Calculated properties

am-In2O3, O atom (bonded to 4 In; 3.84 Å from the defect) at interstitial H (charge -1; as H on metal; nearest metals In at 1.8 Å, In at 2.0 Å, In at 2.9 Å, In at 3.1 Å and In at 3.1 Å) by HSE06 on r²SCAN geometries (remark: such values missed their lab check; a learned potential made the glass; usually not the lowest form at this charge; includes a lasting rearrangement of the glass) => ¹⁷O C_Q 1.32 MHz
rhombohedral lanthanum aluminum oxide, vacancy–hydrogen complex (V_La–H_i), charge state -2, C2 symmetry by r²SCAN => H–O bond length at the defect 0.970 angstrom, net spin magnetic moment 0 μB
reaction Ti(CH3)Cp2* → Ti(CH3)(Cp)* + (Cp)* on Si-terminated C49-TiSi2(021) (axes a < c < b) by RPBE//rev-vdW-DF2 (remark: this method puts whole depositions too far uphill) => reaction energy for separately adsorbed reactants and products -0.03 eV
CH2CHCH2* + O* → CH2CHCH* + OH* step on the (100) surface of Rh by harmonic transition-state theory on r²SCAN+rVV10//rev-vdW-DF2 (remark: the same calculation in rev-vdW-DF2 missed its lab check on barriers) => log10 of the forward rate constant in s⁻¹ at 200 °C, per site at unit coverages 2.3, log10 of the forward rate constant in s⁻¹ at 300 °C, per site at unit coverages 4.0, log10 of the forward rate constant in s⁻¹ at 400 °C, per site at unit coverages 5.2, 300 °C reverse rate constant per site at unit coverages, log10(k/s⁻¹) 3.0